Simulation summary

## gas-phase negative ion formation via e⁻ + YH3 → YH2⁻ + H
CCSD(T)//ωB97X-D3(BJ) results
remark: not checked against measurements; spin-contaminated
0 K thermochemical threshold energy: 2.04 eV

## the gas-phase dissociative electron attachment e⁻ + IrCp(PH3) → Ir(PH3) + Cp⁻
PBE0-D3(BJ)//ωB97X-D3(BJ) results
remark: not checked against measurements
0 K thermochemical threshold energy: 1.54 eV

## gas-phase dissociative electron attachment e⁻ + GaF3(NCMe) → GaF3⁻ + MeCN, NCMe: acetonitrile
B2GP-PLYP-D3(BJ)//ωB97X-D3(BJ) results
remark: not checked against measurements
0 K thermochemical threshold energy: -0.60 eV

## dissociative electron ionisation of isolated GaH2(PH3) (products: GaH2, PH3⁺, 2 e⁻)
PBE0-D3(BJ)//ωB97X-D3(BJ) results
remark: not checked against measurements
0 K thermochemical threshold energy: 10.27 eV

## dissociative electron attachment to gas-phase PbF4 yielding F⁻ and PbF3
CCSD(T)//ωB97X-D3(BJ) results
remark: not checked against measurements
0 K thermochemical threshold energy: -0.14 eV

## dissociative electron ionisation of isolated HfCl(NH2)3 (products: HfCl(NH2)2, NH2⁺, 2 e⁻)
r²SCAN-D4//ωB97X-D3(BJ) results
remark: not checked against measurements
0 K thermochemical threshold energy: 15.50 eV

## gas-phase electron–ScCl2I collision process yielding the ScCl2⁺ fragment ion, a neutral I atom and 2 free electrons
B2GP-PLYP-D3(BJ)//ωB97X-D3(BJ) results
remark: not checked against measurements
0 K thermochemical threshold energy: 10.92 eV

## gas-phase dissociative ionization e⁻ + CaMe → Ca⁺ + CH3 + 2 e⁻
PBE0-D3(BJ)//ωB97X-D3(BJ) results
remark: not checked against measurements
0 K thermochemical threshold energy: 7.61 eV

## gas-phase ion-pair formation e⁻ + MoCl2(OMe) → MoCl(OMe)⁺ + Cl⁻ + e⁻
CCSD(T)//ωB97X-D3(BJ) results
remark: not checked against measurements
0 K thermochemical threshold energy: 8.03 eV

## gas-phase electron-impact dissociative ionization InHFCl + e⁻ → H⁺ + InFCl + 2e⁻
r²SCAN-D4//ωB97X-D3(BJ) results
remark: not checked against measurements
0 K thermochemical threshold energy: 16.36 eV

## the gas-phase dissociative electron attachment e⁻ + GaMe3(CO) → GaMe3⁻ + CO
ωB97M-V//ωB97X-D3(BJ) results
remark: not checked against measurements
0 K thermochemical threshold energy: 0.35 eV

## gas-phase electron-impact dissociative ionization e + Co(OH)2 → Co(OH)⁺ + OH + 2e
r²SCAN-D4//ωB97X-D3(BJ) results
remark: not checked against measurements
0 K thermochemical threshold energy: 12.36 eV

## gas-phase dissociative electron attachment e⁻ + SiH2Ph → SiH2 + Ph⁻
PBE0-D3(BJ)//ωB97X-D3(BJ) results
remark: not checked against measurements
0 K thermochemical threshold energy: 2.49 eV

## gas-phase ion-pair formation e⁻ + 1-C4H8 → allyl⁺ + CH3⁻ + e⁻, parent molecule: 1-butene, allyl: allyl radical
PBE0-D3(BJ)//ωB97X-D3(BJ) results
remark: not checked against measurements
0 K thermochemical threshold energy: 11.30 eV

## the gas-phase dissociative ionization e⁻ + ZrOF → ZrO⁺ + F + 2 e⁻
B2GP-PLYP-D3(BJ)//ωB97X-D3(BJ) results
remark: not checked against measurements
0 K thermochemical threshold energy: 13.07 eV

## dissociative electron attachment to gas-phase RuI2(CO) yielding I⁻ and RuI(CO)
r²SCAN-D4//ωB97X-D3(BJ) results
remark: not checked against measurements; a ground state's spin is unsure
0 K thermochemical threshold energy: -0.29 eV